Crystal; Space group; Functional; Remark; Result
monoclinic SrLaAl; P2_1/m; r²SCAN; the magnetic order is undecided; magnetic moment 0.04 μB per atom
monoclinic Cu2GeSb2S6; Cm; optB86b-vdW; -; "volumetric mass density 4.03 g cm⁻³; ΔE vs. competing phases 72 meV per atom"